{"compound": "clean Ge(100)-p(2×2) surface with asymmetric dimers", "system": "W atom (in F4W; bonded to 4 F, and to 3 Ge of the surface) of the adsorbed product of the step WF5* → WF4* + F* (earlier: WF6 dissociates at its bond to F), adsorbed at a surface density of 0.78 × 10¹⁴ per cm²", "method": "HSE06 ΔSCF on r2SCAN+rVV10 geometries", "remark": "its lab check passed, but had no case like this; its calibration, in a metal, may not carry over; the product may have lower forms; less sure, as electrons probably drifted into a level that the hole pulls down; less sure for a transition metal in a compound", "W 4f7/2 core ionization energy (relative to the vacuum level of the surface with no adsorbate, calibrated using one experimental peak) [eV]": 39.04}
{"compound": "clean Ti(0001)", "system": "ordered monolayer of the amine C18H39N (R-NH2 → RNH2*, R = octadecyl), Γ = 3.85 molecules nm⁻², 2/cell", "method": "optB88-vdW on rev-vdW-DF2 geometries", "remark": "this kind of calculation missed its lab check; r2SCAN+rVV10's magnetism here may be an artefact; such changes were mostly too negative; noisy by about 0.05 eV; without spin, though the layer may be magnetic", "work-function modification Δϕ due to the coating [eV]": -2.42}
{"compound": "trinickel silicide", "space_group": "Pm-3m, No. 221", "system": "vacancy-mediated Ca diffusion, substituting for Ni, as a complex with a vacant Ni site", "method": "optB86b-vdW on r2SCAN geometries", "remark": "not checked against measurements; the host rearranges differently round the pair and the lone vacancy; in the lowest pair an atom of Si has filled the Ni vacancy and left its own site empty", "binding energy of the solute–vacancy pair (positive values mean binding) [eV]": 1.24}
{"compound": "HfZrO4", "space_group": "Pc", "system": "F on O's site next to F on O's site, polar orthorhombic phase, Hf and Zr in alternate (001) planes, charge -1, spin 1/2, on the O site with 1 Hf and 2 Zr at a mean 2.11 Å and the O site with 1 Hf and 2 Zr at a mean 2.11 Å, about C1 symmetry, nucleus: Zr with 5 O at 2.17 to 2.80 Å and 2 F at 2.20 to 2.32 Å, with the most spin", "method": "PBEsol on HSE06 geometries", "remark": "hardly checked against measurements for such a metal; this charge is never the stable one; the orbital term is left out, and may be large; the isotropic part lacks core polarization", "axial hyperfine parameter b of ⁹¹Zr (defined by A∥ = a + 2b) [MHz]": -12.9}
{"compound": "a single Ru adatom at a close-packed step of Pd(100)", "method": "transition-state theory on r2SCAN+rVV10 with PBEsol's prefactor", "remark": "this method missed its lab check on barriers; the adatom is metastable, as it's lower once it enters or rearranges the surface; the slab's magnetism may be an artefact", "jump rate per path parallel to the step at its foot, 25 °C [s⁻¹]": 8.8, "jump rate per path parallel to the step at its foot, 100 °C [s⁻¹]": 2000, "jump rate per path parallel to the step at its foot, 250 °C [s⁻¹]": 950000, "jump rate per path parallel to the step at its foot, 400 °C [s⁻¹]": 2.9e+07}
{"compound": "HfO2", "space_group": "Pca21", "system": "F on O's site next to F on O's site, charge +1, spin 1/2, on the O site with 3 Hf at a mean 2.10 Å and the O site with 3 Hf at a mean 2.10 Å, about C1 symmetry, nucleus: F with 3 Hf at 2.14 to 2.31 Å, part of the defect, 2.31 Å from the atom with the most spin", "method": "DD-PBE0 on HSE06 geometries", "remark": "this charge is never the stable one; the electron may be partly the host's own", "isotropic ¹⁹F hyperfine coupling constant [MHz]": 181, "¹⁹F axial hyperfine parameter (A∥ − a_iso)/2 [MHz]": 32.7, "spin-up minus spin-down electron count in the atom's Voronoi cell [electrons]": 0.072}
{"compound": "β-gallia", "space_group": "C2/m, No. 12", "system": "substitutional Ir on the Ga site, charge +1, spin 1/2, on the Ga site with 6 O at a mean 2.00 Å, about Cs symmetry, nucleus: O with 2 Ga at 1.86 to 1.98 Å and 1 Ir at 1.99 Å, 1.99 Å from the atom with the most spin, mean of 2 alike", "method": "HSE06", "integrated p spin density inside the atomic PAW sphere [electrons]": 0.029}
{"compound": "Zr-O bond scission by aqueous OH⁻ in Zr(OSiH3)2(OH)-OSiH3 (a model cluster for Zr silicate)", "system": "3 additional explicit water molecules, 1 M etchant, hydrolysis", "method": "ωB97M-V/C-PCM//B3LYP-D4", "remark": "this method missed its lab check; the change with temperature is unreliable; the vibrations don't confirm a saddle; the metal has fewer neighbors than in many solids, so may react far more easily than its film; the metal may hold too few waters; ωB97M-V's barriers on metals are below measured ones; forms with a further bridge, which can be much lower, were left out", "common logarithm of the transition-state theory (TST) rate per bond per second in 1 molar etchant at 80 °C": 3.4}
{"compound": "oxygen vacancy (V_O) close to the interface between amorphous HfO2 and amorphous InGaZnO4", "system": "distance from interface 2 into the amorphous InGaZnO4: 2.0 Å", "method": "HISS", "remark": "one site in one model; one charge is only metastable; the glass itself may hold the carrier; a nearby site is lower; a lower state of another sort isn't counted; a lower structure may be missing; the same calculation in HSE06 missed its lab check", "(+2/0) charge transition level above the VBM of amorphous InGaZnO4 [eV]": 3.68}
{"compound": "rhombohedral lanthanum aluminum oxide", "system": "substitutional N on the O site, net magnetization 1 μB (q = +2), 2 μB (q = +1), metastable geometry for q = +1", "method": "r2SCAN", "remark": "one charge is never the lowest (negative U); a lower electronic state was found; this method missed its lab check", "transition level ε(2+/1+) measured from the VBM [eV]": 3.84, "transition level ε(2+/1+) measured down from the CBM [eV]": 0.55}
{"compound": "uncoated θ-TaN(0001) whose outermost layer is Ta", "system": "ordered monolayer of the carboxylic acid C13H26O2 (R-COOH → RCOO* + ½ H2, R = dodecyl), Γ = 3.84 molecules nm⁻², 2/cell", "method": "rev-vdW-DF2", "remark": "not checked against measurements; the uncoated surface has a lower, rebuilt form; a carboxylate has bent over, and binds through its carbon too", "average reaction energy per adsorbate (uncoated surface and gas as reference, negative = favourable) [eV]": -4.17, "area-normalized reaction energy with respect to the uncoated substrate and the vapor (negative values favorable) [eV/nm²]": -16.0}
{"compound": "CaF2", "space_group": "Fm-3m", "system": "Br migration by the interstitial mechanism, path: the lowest for long-range travel within one plane, charge -1", "method": "r2SCAN", "remark": "not checked against measurements", "activation energy for migration [eV]": 0.32, "pressure derivative of the migration barrier, dE_m/dP [Å³]": -6.1, "biaxial strain sensitivity of the activation energy for migration, (001) plane, tension positive, signed minimum over orientations [meV/%]": -5, "strain derivative of the migration barrier for biaxial strain in the (001) plane (tensile positive), maximum over orientations [meV/%]": 76, "(∂Em/∂ε)_min over orientations, uniaxial stress along [110], tension positive [meV/%]": -85, "(∂Em/∂ε)_max over orientations, uniaxial stress along [110], tension positive [meV/%]": 82}
{"compound": "zirconium monocarbide", "space_group": "Fm-3m, No. 225", "system": "substitutional Ta on the Zr site", "method": "PBEsol on r2SCAN geometries", "remark": "not checked against measurements", "dissolution energy of Ta with elemental bulk Ta and Zr as reference states [eV]": 0.14}
{"compound": "aqueous reaction with reactants HF and Se(GeH3)(GeH2OH) and products SeH(GeH3) and GeH2F(OH)", "system": "un-ionized molecules at 1 M in pure water, without explicit solvation", "method": "PBE0-D3(BJ)/SMD//B3LYP-D4", "remark": "checked against only a few measurements; the continuum hydrates HF too weakly", "ΔG_rxn at 25 °C [kJ/mol]": -4.0}
{"compound": "ruthenium oxide", "space_group": "P42/mnm, No. 136", "system": "diffusion of interstitial C, highest saddle point on the [001] migration path, C adjacent to 2 O", "method": "r2SCAN", "remark": "run without spin, though r2SCAN would give the crystal moments", "minimum C-O distance [Å]": 1.29, "distance from C to the nearest ideal O lattice site [Å]": 1.48}
{"compound": "orthorhombic (Pca2_1) ZrO2(111) ferroelectric capacitor with Re(0001) electrodes at zero bias", "system": "6 cation monolayers, misfit taken up by straining the hcp Re, atomically abrupt interfaces, no domain walls, polarization referred to the cubic fluorite structure", "method": "r2SCAN+rVV10", "remark": "not checked against measurements", "out-of-plane polarization Pz of the film's central structure, evaluated at zero field with cubic fluorite as the reference [μC/cm2]": 29.7, "mid-film electric displacement [μC/cm2]": 29.0, "out-of-plane lattice strain in the center of the film relative to bulk under the same in-plane strain [%]": 0.1, "bulk value of the average out-of-plane cation–anion polar shift [Å]": 0.17}